Simulation summary

formula  symmetry  functional  remark  result
D1a Ni4Mo  -  DFT (r2SCAN)  -  elastic constant (C11) 349 GPa; elastic constant (C12) 185 GPa; elastic constant (C13) 211 GPa; elastic constant (C33) 330 GPa; elastic constant (C44) 141 GPa; elastic constant (C66) 116 GPa
tetragonal BiPt5Mg  P4/mmm, #123  DFT (r2SCAN)  -  elastic constant (C11) 236 GPa; elastic constant (C12) 145 GPa; elastic constant (C13) 134 GPa; elastic constant (C33) 230 GPa; elastic constant (C44) 62.7 GPa; elastic constant (C66) 98.8 GPa
orthorhombic Pt6PdGe  Fmmm, #69  DFT (r2SCAN)  elastically unstable  elastic constant (C44) 63.0 GPa; elastic constant (C55) -5.8 GPa; elastic constant (C66) 71.1 GPa
triclinic OsLa6Cl10  P-1, #2  r2SCAN+rVV10  -  elastic constant (C44) 19.4 GPa; elastic constant (C55) 16.4 GPa; elastic constant (C66) 10.7 GPa; elastic constant (C14) 2.9 GPa; elastic constant (C15) -1.0 GPa; elastic constant (C16) -5.2 GPa
Mg(NO3)2·6H2O  P21/c  r2SCAN+rVV10  -  elastic constant (C46) -1.8 GPa
trigonal AlYbLiF6  P-31c, #163  DFT (r2SCAN)  -  elastic constant (C11) 120 GPa; elastic constant (C12) 46.0 GPa; elastic constant (C13) 56.2 GPa; elastic constant (C33) 110 GPa; elastic constant (C44) 54.8 GPa; elastic constant (C15) 22.1 GPa
monoclinic CrCoLa2O6  P2_1/c, #14  r2SCAN+U  -  elastic constant (C46) 3.3 GPa
orthorhombic Ni9La2Si  Cmmm, #65  DFT (r2SCAN)  -  elastic constant (C44) 61.5 GPa; elastic constant (C55) 75.8 GPa; elastic constant (C66) 45.5 GPa
WAlP  I4mm  DFT (r2SCAN)  -  elastic constant (C11) 422 GPa; elastic constant (C12) 103 GPa; elastic constant (C13) 100 GPa; elastic constant (C33) 266 GPa; elastic constant (C44) 168 GPa; elastic constant (C66) 190 GPa
triclinic PbNa2P2O7  P-1, #2  DFT (r2SCAN)  -  elastic constant (C44) 26.1 GPa; elastic constant (C55) 27.9 GPa; elastic constant (C66) 23.1 GPa; elastic constant (C14) 7.0 GPa; elastic constant (C15) 5.3 GPa; elastic constant (C16) 4.1 GPa
monoclinic Pd2Mg2Si  C2/c, #15  DFT (r2SCAN)  -  elastic constant (C11) 170 GPa; elastic constant (C12) 72.8 GPa; elastic constant (C13) 72.7 GPa; elastic constant (C22) 118 GPa; elastic constant (C23) 76.6 GPa; elastic constant (C33) 96.1 GPa
triclinic CsSb2Se4  P-1, #2  r2SCAN+rVV10  -  elastic constant (C45) -2.7 GPa; elastic constant (C46) 4.1 GPa; elastic constant (C56) -2.7 GPa
monoclinic BiCoAs  P2_1/c, #14  DFT (r2SCAN)  -  elastic constant (C11) 210 GPa; elastic constant (C12) 56.7 GPa; elastic constant (C13) 60.0 GPa; elastic constant (C22) 240 GPa; elastic constant (C23) 50.3 GPa; elastic constant (C33) 208 GPa
tetragonal BiCa2F  P4/nmm, #129  DFT (r2SCAN)  -  elastic constant (C11) 81.9 GPa; elastic constant (C12) 35.0 GPa; elastic constant (C13) 19.4 GPa; elastic constant (C33) 119 GPa; elastic constant (C44) 17.7 GPa; elastic constant (C66) 44.5 GPa
trigonal Ga2Pt3PdY2  P3m1, #156  DFT (r2SCAN)  -  elastic constant (C11) 204 GPa; elastic constant (C12) 129 GPa; elastic constant (C13) 90.6 GPa; elastic constant (C33) 184 GPa; elastic constant (C44) 47.8 GPa; elastic constant (C14) 0.1 GPa
triclinic In3ZnAsSe4  P1, #1  r2SCAN+rVV10  -  elastic constant (C44) 16.4 GPa; elastic constant (C55) 28.7 GPa; elastic constant (C66) 29.5 GPa; elastic constant (C14) 0.1 GPa; elastic constant (C15) 0.2 GPa; elastic constant (C16) 0.1 GPa